DFT results

Within LC-ωPBE-D3(BJ)/SMD//B3LYP-D4, H3PO4 attack on the Si–N bond of Si(SiH3)2(NH2)–NHSiH3 (SiRN cluster model) in water (3 additional explicit water molecules, 1 M etchant, associative mechanism) (remark: this method missed its lab check; the change with temperature is unreliable; rough, as its top isn't a saddle; ωB97M-V's Si-N barriers are far below those from measured etch rates) is found to have a base-10 logarithm of the per-bond Eyring rate in s⁻¹ at 80 °C and an etchant concentration of 1 mol L⁻¹ of 9.0 and a base-10 logarithm of the per-bond Eyring rate in s⁻¹ at 160 °C and an etchant concentration of 1 mol L⁻¹ of 7.9.
Within RPBE//r²SCAN+rVV10, the ligand transfer Cl* + Hacac → acac* + HCl, which hands acac to a top Ga atom (originally bonded to 3 N and 2 Cl) on GaN(0001) with 0.75 ML Cl (relative to top-layer Ga) (simulation cell with a 1.05 nm² cross-section parallel to the surface) (remark: not checked against measurements; the polar slab has an unscreened field) is found to have an energy of adsorption before the reaction step (negative if bound) of 0.23 eV.
Within PW6B95-D3(BJ)//ωB97X-D3(BJ), the gas-phase protolysis MoHCp2F + HF → MoCp2F2 + H2 (remark: the same calculation in ωB97M-V missed its lab check on activation energies) is found to have an enthalpy barrier at 298 K with respect to the free reactants on the singlet potential energy surface of 163.6 kJ/mol.
Within LC-ωPBE-D3(BJ)/SMD//B3LYP-D4 with no outer waters, the aqueous conversion of [SbBr(OH)2(H2O)] (seesaw, singlet) to [SbBr(OH)2(H2O)2] (square pyramidal, singlet) (balanced by liquid water) (remark: not checked against measurements) is found to have a standard ΔG at 25 °C of 13.0 kJ/mol.
Within r²SCAN+rVV10, a surface Al atom (bonded to F and 2 N, and to F of the adsorbate; 1.8 Å below the adsorbate-free surface's top heavy atom) beside reacted CF2 (split into C (on Al and N) and 2 × F (on Al)) on AlN(0001) surface with three F atoms per four surface Al atoms (adsorbed at a surface density of 1.00 × 10¹⁴ per cm²) (remark: the slab has an unscreened polarization field; other products may be lower) is found to have a bond length d(Al-F) of 1.65 Å, a length of the shortest aluminum–nitrogen bond of 1.82 Å, a maximum Al–N bond length of 1.83 Å and an Al–F bond length to the adsorbate of 1.87 Å.
Within HSE06, Zr on Si's site next to Zr on Si's site in α-quartz SiO2 in P3221 (in its lowest form at each charge) (remark: the supercell may bias an open shell's anisotropy; depends on the cell's size; not checked against measurements) is found to have a sensitivity of the defect formation energy to biaxial tensile strain in the (001) plane, charge state +1, electron chemical potential at the VBM of -85 meV/%, a strain sensitivity of the defect formation energy under [100] uniaxial tensile stress, signed minimum over orientations (q = +1, Fermi level at VBM) of -70 meV/% and an upper limit over orientations of the formation energy vs. tensile strain slope, uniaxial stress along [100], charge +1, Fermi energy at the valence band edge of -6 meV/%.
Within LAK on r²SCAN geometries, an O atom (bonded to 1 In, 1 Ga and 2 Zn; 2.86 Å from the defect) at an O vacancy (charge +2; the missing O was bonded to 3 Ga; nearest metals Ga at 1.6 Å, Ga at 2.1 Å, Ga at 2.7 Å, Ga at 2.7 Å and In at 3.2 Å) in a-InGaZnO4 model prepared by cooling at 3 K/ps (remark: such values missed their lab check; a learned potential made the glass; includes a lasting rearrangement of the glass) is found to have a C_Q (e²qQ/h) of ¹⁷O of -2.46 MHz.
the gas-phase dissociative electron attachment e⁻ + Co(CO)2(NO)(thf) → Co(CO)2(thf) + NO⁻ (thf: tetrahydrofuran) was studied in B2GP-PLYP-D3(BJ)//ωB97X-D3(BJ) (remark: not checked against measurements; spin-contaminated), where its thermochemical threshold E_th(0 K) equals 1.99 eV.
interstitial oxygen at the (112)/[1-10] symmetric tilt boundary in WSi2 (C11b structure) (A = 0.82 nm² per solute) was studied in RPBE (remark: not checked against measurements), where its Rice-Wang embrittlement energy per solute atom, signed negative for embrittlers and positive for cohesion enhancers, solute not redistributed after cleavage equals -1.88 eV.
Within DD-PBE0, O-site vacancy in 5:1 In:Nb amorphous oxide (cation atomic ratio) (per-site values, averaged) (remark: a learned potential made the glass; leaves out levels buried in the valence band, so may be too shallow; some of its traps are shallow in r2SCAN, and may ionise in a larger cell) is found to have an occupied KS defect level relative to the CBM, charge state 0 of -1.87 eV.
the aqueous cleavage of the Si-P bond of SiH2(OH)-PH2 (a cluster model of phosphorus-doped silicon) by HF with H3O⁺ (3 additional explicit water molecules, 1 M preassociated etchant, direct pathway without an adduct, not the lowest pathway found) was studied in ωB97M-V/SMD//B3LYP-D4 (remark: this method missed its lab check; rough, as a constrained structure stands in for a saddle), where its largest free energy barrier at 25 °C measured from the reactants or any preceding minimum equals 78.5 kJ/mol.
a freestanding Hf0.5Zr0.5O2 membrane with (100) faces and 6 cation layers, derived from the antipolar orthorhombic Pbca polymorph (top and bottom each with 1 replacement(s) of one O by 2 Cl per 27 Å² cell, alternating atomic layers of Hf and Zr, (hkl) in the 10.0 × 5.2 × 5.1 Å setting) was studied in PBEsol on r²SCAN+rVV10 geometries (remark: not checked against measurements; the bare film is only metastable), where its energy of the exchange reaction between the bare film and HCl, evolving H2O, per O replaced by 2 Cl (negative if exothermic) equals -1.391 eV.